Computed values

Q: What does AM05 give for Cl_Te in chalcopyrite AgAlTe₂ (substitution level 1/16)?
A: The calculated widest gap near the Fermi level is 1.000 eV and the calculated gap between filled and empty levels is 0.000 eV.
In experiments on undoped AgAlTe2 (chalcopyrite, I-42d), the band gap is 2.2 eV.

Q: What does HSE06 give for Sb substituting for Si in orthorhombic ZnSiN2 (space group Pna21) (1 in 8)?
A: The calculated widest gap near the Fermi level is 2.481 eV, the calculated gap between filled and empty levels is 0.865 eV, the net spin moment of the cell is 1 μB and the largest spin moment on one atom is 0.193 μB.